| crystal | system | theory | remark | IR intensity per cell with the field normal to the surface [km/mol] |
|---|---|---|---|---|
| (101) surface of α-cristobalite SiO$_2$ with 4.9 Q³ silanols/nm² | band of the wag of CH2 bonded to two C (mixed with the bend of CH bonded to two C and Ir; C-C stretch of CH2 bonded to two C; the higher in wavenumber of 2 such; one mode per cell) at the reacting site after the step O-H* + Ir(MeCp)(chd) → O-Ir(chd)* + MeCpH (chd = 1,3-cyclohexadiene), supercell cross-section 1.6 nm² | GGA-PBEsol | not checked against measurements; the product may have lower forms | 0.5 |